Calculated properties

We ran DFT-LDA on a bromine dopant on a sulfur site (next to 1 Hf and 2 Zr) in a sheet of HfZrTaS6 (site fraction 1/18) (remark: doubtful: the cells may differ in a second way, such as a distortion that only some of them made, so their differences needn't come from the stated change) and found that its density of states within about 0.4 eV of the Fermi level is 0.388 states/eV per atom.
When MnFe3Ni (I4mm) is calculated with DFT (PBEsol), the net moment is 1.7 μB/atom.
When ZrInSeS(11-20) (R3m) (thickness t = 5.4 Å) is calculated with r2SCAN+SOC, the work function is 4.2 eV.
We ran DFT (r2SCAN) on a neutral nitrogen vacancy (site 4 of 8) in In6GaAlN8 (Cm) (32 atoms/cell) and found that its mean outward shift of the defect site's first shell of neighbours is -0.004 Å and its largest shift of a host atom is 0.202 Å.
When the (100) surface of CaTiN2 (Pmmn) (5.4 Å film) is calculated with DFT-LDA, the ionization energy is 3.9 eV.
We ran DFT (r2SCAN) on RhCoZnSn(110) (F-43m) (thickness t = 4.3 Å) (remark: doubtful) and found that its work function is 4.5 eV.
When an arsenic dopant on a tellurium site (next to 2 Cd and 2 Hg) in Cd5Hg3Se6Te2 (P1) (site fraction 1/4) is calculated with DFT (r2SCAN), the lattice constant a is 4.359 Å, the lattice constant b is 9.888 Å, the lattice constant c is 11.67 Å, the mean distance from the doped site to its 4 nearest neighbours is 2.586 Å and the change in volume per atom is -1.537 %.
When a (100) film of Pd2Au6Al (about 14 Å thick, orientation given in the ordered crystal's axes, with copper in place of the outermost gold) is calculated with AM05, the work function is 4.7 eV.
When TaWMo2Ge4Si4 (Imm2) is calculated with DFT-LDA, the calculated band gap is 0.0 eV.
We ran r2SCAN+D3(BJ) on Cd2OS (Cm) and found that its energy of formation is -1.0 eV/atom.
We ran HLE17 on a sheet of SiAsS (P-1) (4-layer) (remark: doubtful: the cell may not be fully relaxed) and found that its ionization energy is 6.7 eV.
We ran vdW-DF2 on TiTaIr2Co4 (P4mm) and found that its density of states within about 0.4 eV of the Fermi level is 1.019 states/eV per atom.